First-principles data

1. YPdHgGe2 (I-4m2): r2SCAN meta-GGA atomic volume 20 Å^3/atom